According to LDA, an atomically thin sheet of ScGeBiTe<sub>4</sub> (space group R3m) (1-layer-thick film) has a calculated minimum direct band gap of 0.944 eV. At the LDA (VWN) level, an atomically thin sheet of 2H-WTe<sub>2</sub> (4 ML) shows a calculated minimum direct band gap of 1.024 eV. At the HSE06 level, a sheet of HfSSe (space group P3m1) (1 layer) shows a calculated minimum direct band gap of 2.427 eV. At the PBE+D4 level, zincblende GaAs shows a calculated minimum direct band gap of 0.369 eV. In the lab, it shows a band gap of 1.43 eV (sphalerite, at Γ). At the HSE06@PBE level, the MgNa<sub>2</sub>Cl<sub>4</sub> (100) surface (space group Pbam) (10.3 Å thick) shows a calculated minimum direct band gap of 5.168 eV. At the HSE06 level, the Sn<sub>3</sub>SSe<sub>2</sub> (10-10) surface (space group P-3m1) (14.4 Å thick) (remark: doubtful: the step to a band edge, which was taken from another method's bands, may not hold here) shows a calculated minimum direct band gap of 0.598 eV. At the r2SCAN level, the Cd<sub>4</sub>S<sub>3</sub>Te (11-20) surface (space group R-3m) (7.8 Å thick) shows a calculated minimum direct band gap of 0.625 eV. At the PBE0@PBE level, the MgGeO<sub>2</sub> (001) surface (space group Pnma) (15.1 Å thick) shows a calculated minimum direct band gap of 3.038 eV.